Computed values

subsurface H_i in Ru(10-10), H in its lowest-energy position at 2.15–4.3 Å depth, 1.4 atoms nm⁻² by rev-vdW-DF2 → lowest of three vibrational eigenfrequencies with only the H atom free to move 807 cm^-1, middle of three vibrational eigenfrequencies with only the H atom free to move 929 cm^-1, highest of the three vibrational frequencies of H (host atoms fixed) 948 cm^-1